crystal	case	theory	remark	result
the reaction Ru(acac)2(CO)* → Ru(acac)(CO)* + acac* on Al-terminated RuAl(100)	acac: acetylacetonate	RPBE//rev-vdW-DF2	no saddle was found on the path	E_max(proposed path) − E(adsorbed reactant) 0.71 eV
gas-phase reaction SiH3Cl + H2O → SiH3(OH) + HCl	-	PBE0-D3(BJ)	-	transition-state imaginary wavenumber (magnitude) 150 1/cm; R_TS(O-H) for bond breaking 1.010 Å; R_TS(Si-Cl) for bond breaking 2.456 Å; interatomic distance between chlorine and hydrogen in the transition state, for the bond that forms 1.915 Å; interatomic distance between silicon and oxygen in the transition state, for the bond that forms 1.854 Å